Computed values

Task: estimate the DFT-PBEsol result for the Mn_Si substitutional defect at the (101) twin boundary of MnP-type NiSi (0.99 solute atoms/nm²) (remark: not checked against measurements; a lower structure may exist).
Answer: segregation energy from the same sort of site in bulk NiSi (negative if bound) at the most stable site -0.34 eV